First-principles data

formula & space group & functional & result \\
\hline
Ir6 Ru1 W1 & P4/mmm, #123 & r2SCAN meta-GGA & field gradient Vzz (W) -2.73 ×10²¹ V/m²; field gradient's asymmetry (W) 0.00; field gradient Vzz (Ru) 1.39 ×10²¹ V/m²; field gradient's asymmetry (Ru) 0.00; quadrupole coupling size (Ru) 15.4 MHz; highest NQR line (Ru) 4.63 MHz \\
C$_{14}$H$_{11}$IN$_{2}$S & P$\bar{1}$, #2 & r2SCAN+rVV10 & field gradient Vzz (S) -26.7 ×10²¹ V/m²; field gradient's asymmetry (S) 0.64; quadrupole coupling size (S) 44.8 MHz; highest NQR line (S) 23.9 MHz; field gradient Vzz (I) 111 ×10²¹ V/m²; field gradient's asymmetry (I) 0.04 \\
Fe8 Mo3 Ru1 & P3m1, #156 & r2SCAN meta-GGA & field gradient Vzz (Ru) 0.54 ×10²¹ V/m²; field gradient's asymmetry (Ru) 0.00; quadrupole coupling size (Ru) 5.95 MHz; highest NQR line (Ru) 1.79 MHz \\
Bi3 Ga2 In4 & P$\bar{1}$, #2 & r2SCAN+rVV10 & field gradient Vzz (Ga) -5.80 ×10²¹ V/m²; field gradient's asymmetry (Ga) 0.71; quadrupole coupling size (Ga) 24.0 MHz; highest NQR line (Ga) 12.9 MHz \\
C$_{15}$H$_{18}$FeLiN & P$\bar{1}$, #2 & r2SCAN+rVV10 & field gradient Vzz (Li) 0.32 ×10²¹ V/m²; field gradient's asymmetry (Li) 0.49; quadrupole coupling size (Li) 0.311 MHz; highest NQR line (Li) 0.162 MHz; field gradient Vzz (Fe) 10.9 ×10²¹ V/m²; field gradient's asymmetry (Fe) 0.25 \\
As2 Ni3 Sn2 & R$\bar{3}$m, #166 & r2SCAN meta-GGA & field gradient Vzz (Ni) 1.37 ×10²¹ V/m²; field gradient's asymmetry (Ni) 0.55; quadrupole coupling size (Ni) 5.36 MHz; highest NQR line (Ni) 2.81 MHz; field gradient Vzz (As) -15.0 ×10²¹ V/m²; field gradient's asymmetry (As) 0.00 \\
At1 Bi1 O2 Pb1 & I4mm, #107 & r2SCAN meta-GGA & field gradient Vzz (O) 4.62 ×10²¹ V/m²; field gradient's asymmetry (O) 0.41; quadrupole coupling size (O) 2.86 MHz; highest NQR line (O) 0.831 MHz; field gradient Vzz (At) 25.4 ×10²¹ V/m²; field gradient's asymmetry (At) 0.00 \\
C$_{4}$H$_{8}$Br$_{2}$CuN$_{2}$O$_{4}$ & C2/c, #15 & r2SCAN+rVV10 & field gradient Vzz (N) 4.12 ×10²¹ V/m²; field gradient's asymmetry (N) 0.22; quadrupole coupling size (N) 2.03 MHz; highest NQR line (N) 1.64 MHz; field gradient Vzz (Cu) -11.7 ×10²¹ V/m²; field gradient's asymmetry (Cu) 0.27 \\